Calculated properties

Compound	System	Method	Remark	C 1s core-level binding energy (CLBE, Fermi-level reference, aligned to one measured peak) [eV]
bare Mo(110) surface	C atom (bonded to H and 2 C, and to 2 Mo of the surface) of intact adsorbed 2,2,6,6-tetramethyl-3,5-heptanedione (enol), surface concentration Γ = 0.65 nm⁻²	RPBE ΔSCF on r²SCAN+rVV10 geometries	its lab check passed, but had no case like this	284.30